double perovskite LiBa2OsO6 by r2SCAN meta-GGA → main component V_zz of the EFG tensor at Li 0.00 ×10²¹ V/m², main component V_zz of the EFG tensor at Ba 0.00 ×10²¹ V/m², main component V_zz of the EFG tensor at Os 0.00 ×10²¹ V/m², main component V_zz of the EFG tensor at O 3.04 ×10²¹ V/m², electric field gradient asymmetry η at the oxygen nucleus 0.00, size of the O NMR quadrupolar coupling C_Q 1.88 MHz
LaRh(BO3)2 [No. 148] by r2SCAN meta-GGA → main component V_zz of the EFG tensor at La -13.8 ×10²¹ V/m², electric field gradient asymmetry η at the lanthanum nucleus 0.00, size of the La NMR quadrupolar coupling C_Q 68.9 MHz, highest La NQR frequency 14.8 MHz, main component V_zz of the EFG tensor at Rh 0.179 ×10²¹ V/m², electric field gradient asymmetry η at the rhodium nucleus 0.00
Y3CSe2 [No. 70] by r2SCAN meta-GGA → main component V_zz of the EFG tensor at C 0.23 ×10²¹ V/m², electric field gradient asymmetry η at the carbon nucleus 0.11
MgHfZn11 [C2/m] by r2SCAN meta-GGA → main component V_zz of the EFG tensor at Mg 1.01 ×10²¹ V/m², electric field gradient asymmetry η at the magnesium nucleus 0.47, size of the Mg NMR quadrupolar coupling C_Q 4.86 MHz, highest Mg NQR frequency 1.40 MHz, main component V_zz of the EFG tensor at Hf -4.48 ×10²¹ V/m², electric field gradient asymmetry η at the hafnium nucleus 0.92
Tl2Mn2O7 [No. 227] by r2SCAN+U → main component V_zz of the EFG tensor at Tl -22.0 ×10²¹ V/m², electric field gradient asymmetry η at the thallium nucleus 0.00, main component V_zz of the EFG tensor at Mn 1.77 ×10²¹ V/m², electric field gradient asymmetry η at the manganese nucleus 0.00, size of the Mn NMR quadrupolar coupling C_Q 14.1 MHz, highest Mn NQR frequency 4.23 MHz
WCo5Ga4 [No. 123] by r2SCAN meta-GGA → main component V_zz of the EFG tensor at W 14.0 ×10²¹ V/m², electric field gradient asymmetry η at the tungsten nucleus 0.00
BaZr3O4F6 [No. 225] by r2SCAN meta-GGA → main component V_zz of the EFG tensor at Ba 0.00 ×10²¹ V/m², main component V_zz of the EFG tensor at Zr 3.52 ×10²¹ V/m², electric field gradient asymmetry η at the zirconium nucleus 0.00, size of the Zr NMR quadrupolar coupling C_Q 15.0 MHz, highest Zr NQR frequency 4.50 MHz, main component V_zz of the EFG tensor at O -1.22 ×10²¹ V/m²
KTlCa2F8 [No. 47] by r2SCAN meta-GGA → main component V_zz of the EFG tensor at K 1.87 ×10²¹ V/m², electric field gradient asymmetry η at the potassium nucleus 0.78, size of the K NMR quadrupolar coupling C_Q 2.73 MHz, highest K NQR frequency 1.50 MHz, main component V_zz of the EFG tensor at Tl 17.7 ×10²¹ V/m², electric field gradient asymmetry η at the thallium nucleus 0.02
Ra2GaHP4O14 [No. 2] by r2SCAN meta-GGA → main component V_zz of the EFG tensor at H 0.53 ×10²¹ V/m², electric field gradient asymmetry η at the hydrogen nucleus 0.51, size of the H NMR quadrupolar coupling C_Q 0.037 MHz, highest H NQR frequency 0.032 MHz
Ca3Ag4Au4 [No. 71] by r2SCAN meta-GGA → main component V_zz of the EFG tensor at Ag 1.22 ×10²¹ V/m², electric field gradient asymmetry η at the silver nucleus 0.48
Hf2Mn3Ge [No. 166] by r2SCAN meta-GGA → main component V_zz of the EFG tensor at Hf -8.88 ×10²¹ V/m², electric field gradient asymmetry η at the hafnium nucleus 0.14, size of the Hf NMR quadrupolar coupling C_Q 724 MHz, highest Hf NQR frequency 155 MHz, main component V_zz of the EFG tensor at Mn -3.33 ×10²¹ V/m², electric field gradient asymmetry η at the manganese nucleus 0.70
Sc4Rh3Ga [No. 123] by r2SCAN meta-GGA → main component V_zz of the EFG tensor at Ga -0.53 ×10²¹ V/m², electric field gradient asymmetry η at the gallium nucleus 0.00, size of the Ga NMR quadrupolar coupling C_Q 2.17 MHz, highest Ga NQR frequency 1.09 MHz
LiSnN [C2/m] by r2SCAN+rVV10 → main component V_zz of the EFG tensor at N -2.59 ×10²¹ V/m², electric field gradient asymmetry η at the nitrogen nucleus 0.61, size of the N NMR quadrupolar coupling C_Q 1.28 MHz, highest N NQR frequency 1.15 MHz
RbSc(SeO4)2 [No. 147] by r2SCAN meta-GGA → main component V_zz of the EFG tensor at Rb 3.89 ×10²¹ V/m², electric field gradient asymmetry η at the rubidium nucleus 0.00, size of the Rb NMR quadrupolar coupling C_Q 12.6 MHz, highest Rb NQR frequency 6.28 MHz, main component V_zz of the EFG tensor at Sc -0.81 ×10²¹ V/m², electric field gradient asymmetry η at the scandium nucleus 0.00
BiCu6O8 [No. 225] by r2SCAN+U → main component V_zz of the EFG tensor at Cu -3.87 ×10²¹ V/m², electric field gradient asymmetry η at the copper nucleus 0.13, size of the Cu NMR quadrupolar coupling C_Q 20.6 MHz, highest Cu NQR frequency 10.3 MHz, main component V_zz of the EFG tensor at O -4.63 ×10²¹ V/m², electric field gradient asymmetry η at the oxygen nucleus 0.29
Y3IrPd2Al3 [P-62m] by r2SCAN meta-GGA → main component V_zz of the EFG tensor at Y 3.55 ×10²¹ V/m², electric field gradient asymmetry η at the yttrium nucleus 0.21, main component V_zz of the EFG tensor at Pd 11.1 ×10²¹ V/m², electric field gradient asymmetry η at the palladium nucleus 0.00, size of the Pd NMR quadrupolar coupling C_Q 177 MHz, highest Pd NQR frequency 53.2 MHz
ZrRhIn2 [No. 139] by r2SCAN meta-GGA → main component V_zz of the EFG tensor at Zr 1.03 ×10²¹ V/m², electric field gradient asymmetry η at the zirconium nucleus 0.00, size of the Zr NMR quadrupolar coupling C_Q 4.38 MHz, highest Zr NQR frequency 1.31 MHz, main component V_zz of the EFG tensor at Rh -4.91 ×10²¹ V/m², electric field gradient asymmetry η at the rhodium nucleus 0.00
ZrTi4S8 [No. 166] by r2SCAN meta-GGA → main component V_zz of the EFG tensor at Zr 1.53 ×10²¹ V/m², electric field gradient asymmetry η at the zirconium nucleus 0.00, size of the Zr NMR quadrupolar coupling C_Q 6.50 MHz, highest Zr NQR frequency 1.95 MHz
CoN2Se2 [No. 12] by r2SCAN+rVV10 → main component V_zz of the EFG tensor at Co -1.31 ×10²¹ V/m², electric field gradient asymmetry η at the cobalt nucleus 0.01, size of the Co NMR quadrupolar coupling C_Q 13.3 MHz, highest Co NQR frequency 2.86 MHz, main component V_zz of the EFG tensor at N -11.5 ×10²¹ V/m², electric field gradient asymmetry η at the nitrogen nucleus 0.01
LiPdPb [No. 194] by r2SCAN meta-GGA → main component V_zz of the EFG tensor at Li 0.03 ×10²¹ V/m², main component V_zz of the EFG tensor at Pd 3.77 ×10²¹ V/m², electric field gradient asymmetry η at the palladium nucleus 0.00, size of the Pd NMR quadrupolar coupling C_Q 60.2 MHz, highest Pd NQR frequency 18.0 MHz, main component V_zz of the EFG tensor at Pb 28.2 ×10²¹ V/m²
Rb3Cu2F7 [No. 139] by r2SCAN+U → main component V_zz of the EFG tensor at Cu 29.7 ×10²¹ V/m², electric field gradient asymmetry η at the copper nucleus 0.00, size of the Cu NMR quadrupolar coupling C_Q 158 MHz, highest Cu NQR frequency 79.1 MHz
MgRuBi [No. 129] by r2SCAN meta-GGA → main component V_zz of the EFG tensor at Mg 0.35 ×10²¹ V/m², electric field gradient asymmetry η at the magnesium nucleus 0.00, size of the Mg NMR quadrupolar coupling C_Q 1.66 MHz, highest Mg NQR frequency 0.499 MHz, main component V_zz of the EFG tensor at Ru 1.76 ×10²¹ V/m², electric field gradient asymmetry η at the ruthenium nucleus 0.00
BaO2 [No. 62] by r2SCAN meta-GGA → main component V_zz of the EFG tensor at Ba -2.51 ×10²¹ V/m², electric field gradient asymmetry η at the barium nucleus 0.97, size of the Ba NMR quadrupolar coupling C_Q 14.3 MHz, highest Ba NQR frequency 8.21 MHz
BaAgTeCl [No. 129] by r2SCAN+rVV10 → main component V_zz of the EFG tensor at Ag 0.90 ×10²¹ V/m², electric field gradient asymmetry η at the silver nucleus 0.00, main component V_zz of the EFG tensor at Ba 0.43 ×10²¹ V/m², electric field gradient asymmetry η at the barium nucleus 0.00, size of the Ba NMR quadrupolar coupling C_Q 2.44 MHz, highest Ba NQR frequency 1.22 MHz